Computed values

Sr6ZnBi2 (space group P31m) / DFT-LDA / density of states within about 0.4 eV of the Fermi level 0.786 states/eV per atom
Co2Al5 (space group P63/mmc), W(Co) (12-fold site), 1 in every 8 substituted / DFT-LDA / density of states within about 0.4 eV of the Fermi level 0.389 states/eV per atom
Zr5TaSb2 (space group C2/c), P(Sb), 1 in every 8 substituted / BEEF-vdW / density of states within about 0.4 eV of the Fermi level 0.854 states/eV per atom
TaSi2 (space group P3212), Co substituting for Ta, 1 in 9 / r²SCAN / density of states within about 0.4 eV of the Fermi level 0.302 states/eV per atom
GdH3 (space group P-3c1), neutral H vacancy (12-fold site), 24-atom cell / PBEsol+SOC / density of states within about 0.4 eV of the Fermi level 0.268 states/eV per atom / net spin moment of the cell 42.51 μB / largest spin moment on one atom 6.833 μB / largest orbital moment on one atom, in size 0.016 μB
WAl5 (space group P6322) / DFT-LDA / density of states within about 0.4 eV of the Fermi level 0.188 states/eV per atom
TiNb2Ge2 (space group P4/mbm), V(Ti) (q = 0), 30 atoms per supercell / WC / density of states within about 0.4 eV of the Fermi level 0.490 states/eV per atom
D022 TaPd3 (space group I4/mmm), Lu substituting for Pd (site 1 of 2), 1 in 27 / r²SCAN / density of states within about 0.4 eV of the Fermi level 0.446 states/eV per atom
Ba2LaRuS5O (space group I4mm) / GGA-PBEsol (remark: not the ground state) / density of states within about 0.4 eV of the Fermi level 0.619 states/eV per atom / spin polarisation near the Fermi level 4.01 % / largest spin moment on one atom 0.946 μB
BaRhAl6 (space group P4/mmm) / HSE12s+SOC / density of states within about 0.4 eV of the Fermi level 0.317 states/eV per atom
Sc2NiGa (space group P4/mmm), Ni(Ga) (q = 0), 32 atoms per supercell / HISS / density of states within about 0.4 eV of the Fermi level 0.433 states/eV per atom
Y3ZnN (space group Cmcm), (100) surface, 5.3 Å film / r²SCAN / density of states within about 0.4 eV of the Fermi level 0.856 states/eV per atom
AgSnBi (space group R-3m), neutral Ag-on-Sn antisite, 24-atom cell / vdW-DF-cx / density of states within about 0.4 eV of the Fermi level 0.251 states/eV per atom
MgSc3Ru2 (space group P4/mmm) / optB86b-vdW / density of states within about 0.4 eV of the Fermi level 0.590 states/eV per atom
La2AuZn4Al3 (space group P-4m2) / r2SCAN+SOC / density of states within about 0.4 eV of the Fermi level 0.450 states/eV per atom
NbNi2Zn3 (space group P4/mmm), Mn substituting for Ni, 1 in 8 / HSE (remark: doubtful: the cell isn't fully relaxed) / density of states within about 0.4 eV of the Fermi level 0.301 states/eV per atom / spin polarisation near the Fermi level 7.15 % / net spin moment of the cell 7.982 μB / largest spin moment on one atom 4.312 μB